Within GFN1-xTB (tight binding), 3C-silicon carbide (uniaxial strain ε = +3% along [110]) is found to have a lowest optical-branch frequency at the BZ center (negative for an imaginary mode) of 649.4 cm-1.

Within PBEsol+D3(BJ), Sb2STe2 (R3m) (at 6 GPa) is found to have a lowest optical-branch frequency at the BZ center (negative for an imaginary mode) of 67.75 cm-1.